Formula & Symmetry & Case & Functional & Remark & Result \\
\hline
Zr5In3 & Cmmm & on the lattice of Ti5In3 & r²SCAN & - & lowest zone-center optical phonon frequency (negative if imaginary) 69.41 cm-1 \\
LaNiPdAs$_2$ & #119 & (110) biaxial strain, ε$_∥$ = +1.5%, ε$_⊥$ = 0 & r²SCAN & - & lowest zone-center optical phonon frequency (negative if imaginary) -39.84 cm-1 \\
CaAu2AgZn2 & P-3m1 & -3% biaxial strain in the (0001) plane, other dimensions held & MACE-MPA-0 (machine-learned potential) & - & energy relative to the unstrained structure 22.19 meV per atom; average in-plane stress (tensile positive) -6.514 GPa \\
NbV$_2$Au$_3$ & #123 & - & OFR2 & doubtful: it includes the strain energy of another functional's geometry & enthalpy of formation 0.00 eV per atom \\